{"compound": "non-crystalline InGaZnO4 formed by cooling at 3 kelvin per picosecond", "system": "O atom (bonded to 1 In, 2 Ga and 1 Zn; 3.64 Å from the defect) at an O vacancy holding one H (charge +1; as H on metal; the missing O was bonded to 3 In; nearest metals In at 1.9 Å, In at 2.2 Å, In at 2.3 Å, Ga at 2.9 Å and Ga at 3.5 Å)", "method": "LAK on r²SCAN geometries", "remark": "such values missed their lab check; a learned potential made the glass", "¹⁷O C_Q [MHz]": -1.99}